We ran DFT-r2SCAN on Cl bound to a monovacancy in Au [Fm-3m, cubic] (Cl adjacent to 12 Au) and found that its minimum Cl-Au distance is 2.98 Å and its off-centre distance of chlorine from the closest ideal gold site (vacated) is 0.00 Å.